Simulation summary

compound, case, method, remark, net Bader charge on the molecule [e], intramolecular bond distance [angstrom], maximum displacement magnitude among the glass matrix atoms [angstrom], glass-network distortion energy ΔE_dist [eV]
low-density amorphous form of SiO2, "one Cl2 molecule, static structure, most stable location in one simulation box, center-to-nearest-atom distance in undisturbed glass: 3.65 Å, shortest contact: Cl···O 2.79 Å", r2SCAN+rVV10, the glass is a bond-switching model, -0.02, 1.991, 0.02, 0.01